At the DFT (PBEsol) level, the band of the O-H stretch of OH bonded to Ir and Si (one mode per cell) at the reacting site after the step O-H* + Ir(EtCp)(cod) → O-Ir(cod)* + EtCpH (cod = 1,5-cyclooctadiene) on α-cristobalite SiO2(101) surface with 4.9 single silanol groups per nm² (1.6 nm² cell) (remark: not checked against measurements; another conformer than in r2SCAN+rVV10; the product may have lower forms) shows an infrared intensity per cell for polarization perpendicular to the surface of 6.4 km/mol.